DFT results

When the point defect $\mathrm{Cu_{Fe}}$ in SnMnFe$_2$N (No. 123) (1 in 12) is calculated with WC (remark: doubtful: it includes the strain energy of another functional's geometry), the substitutional energy is 1.19 eV.